Computed values

compound	space group	case	method	remark	result
a bilayer of GaSe-type Ga2SSe (S-Ga-Ga-Se from the bottom) on GaSe-type Ga2SSe (Se-Ga-Ga-S from the bottom) in AbbA BaaB stacking	-	sites lettered from the bottom, anions in capitals	r2SCAN+rVV10	not checked against measurements	interlayer spacing between the facing atomic planes 3.190 Å; interlayer breathing mode of rigid layers 27.9 cm-1
dissociation of adsorbed AlH(CH3)2 into adsorbed Al(CH3)2 and H on Al/Rh-terminated RhAl(110) with 15.8 preadsorbed Al atoms per nm²	-	slab cell with a surface area of 1.01 nm²	RPBE//rev-vdW-DF2	the surface itself rearranges; the clean surface was searched harder than the layer; the clean surface's value is doubtful	energy of the transition state less that on the clean surface, both relative to the gas 1.12 eV
wurtzite AlN	P63mc	Hf on Al's site next to Zn on Al's site, charge -1, spin 1/2, about Cs symmetry, nucleus: Al with 4 N at 1.89 to 1.93 Å, 2.99 Å from the atom with the most spin, mean of 2 alike	HSE	-	quadrupole coupling eQVzz/h of ²⁷Al -1.42 MHz; field-gradient asymmetry η 0.27; net spin on the atom (in its Voronoi cell) 0.120 electrons; net s spin on the atom (in its PAW sphere) 0.002 electrons; net p spin on the atom (in its PAW sphere) 0.014 electrons; net d spin on the atom (in its PAW sphere) 0.013 electrons
dissociation of adsorbed AlCl3 into adsorbed AlCl2 and Cl on CO-precovered Al/Ni-terminated NiAl(110) (8.5 CO/nm²)	-	slab cell with a surface area of 0.94 nm²	RPBE//rev-vdW-DF2	the barrier may be too high, as the path starts above the reactants' lowest state; the saddle has no imaginary mode on a rigid slab; any barrier to entering the layer is left out	energy of the transition state relative to the gas-phase reactant 1.85 eV
Pd_Al defect in the topmost plane of the Al-terminated (110) surface of Al3Ti	-	-	BEEF-vdW on rescaled rev-vdW-DF2 geometries	the same calculation in rev-vdW-DF2 missed its lab check on pure metals	substitution energy (Pd taken from solid Pd, Al returned to solid Al) -0.38 eV; segregation energy (from the like site 5.4 Å deep, negative if this site is favored) -0.30 eV
a-SiO2 slab carrying 1.4 free OH per nm² of surface	-	etch step (*O)2SiF2 + H2O(g) → (*O)SiF2(OH) + *OH (H2O breaking the Si-O back bond; once the site has reacted with 1 HF), at the Si atom initially bonded to two F (1.58, 1.58 Å) and two O (1.59, 1.61 Å), 1.61 Å bond cleaved, 1.45 nm² surface cell	RPBE//r2SCAN+rVV10	not checked against measurements; one patch of a glass that a learned potential made; one site of one small amorphous model; the surface is metastable, as it has a lower form	adsorption energy before reaction (negative if bound) 0.17 eV; reaction energy (from the separated reactants to the product) -0.45 eV
the gas-phase insertion SiBr4 + GeH2 → GeH2BrSiBr3	-	-	r2SCAN-D4//ωB97X-D3(BJ)	the same calculation in ωB97M-V missed its lab check on activation energies	activation enthalpy at 298 K (from separated reactants, singlet path) -19.0 kJ/mol
clean β-Si3N4(0001) slab	-	surface Si atom (bonded to 3 N, and to Cl of the adsorbate; 0.2 Å below the adsorbate-free surface's top heavy atom) beside reacted SiHCl3 (split into Cl2HSi (on N and Si) and Cl (on Si)), at a coverage of 0.67/nm²	r2SCAN+rVV10	the surface is metastable, as it has a lower form; other products may be lower	shortest bond length Si-N 1.73 Å; longest bond length Si-N 1.77 Å; bond length Si-Cl (to the adsorbate) 2.02 Å